Computed values

compound & symmetry & theory & remark & result \\
\hline
Cu$_{2}$FeI$_{4}$ & I$\bar{4}$2m, no. 121 & r2SCAN+U & - & highest magnetic moment on any atom 3.59 μB; saturation magnetisation μ_0M_s 0.00 T; energetic preference for ferromagnetism over the lowest-lying alternative ordering -2 meV per magnetic atom \\
K$_{4}$CoMo$_{3}$O$_{12}$ & P$\bar{1}$, no. 2 & r2SCAN+U & - & highest magnetic moment on any atom 2.54 μB; saturation magnetisation μ_0M_s 0.00 T; energetic preference for ferromagnetism over the lowest-lying alternative ordering -0.9 meV per magnetic atom \\
Co$_{4}$Ga$_{3}$Sn & R$\bar{3}$m, no. 166 & DFT-r2SCAN & the magnetic order is undecided & highest magnetic moment on any atom 0.99 μB; saturation magnetisation μ_0M_s 0.00 T; unsigned degree of spin polarisation at E$_{F}$ 0.00 %; energetic preference for ferromagnetism over the lowest-lying alternative ordering -4 meV per magnetic atom \\
Ba$_{3}$Ru$_{2}$O$_{7}$ & I4/mmm, no. 139 & DFT-r2SCAN & the magnetic order is undecided & highest magnetic moment on any atom 1.14 μB; saturation magnetisation μ_0M_s 0.28 T; unsigned degree of spin polarisation at E$_{F}$ 77 %; energetic preference for ferromagnetism over the lowest-lying alternative ordering 1 meV per magnetic atom \\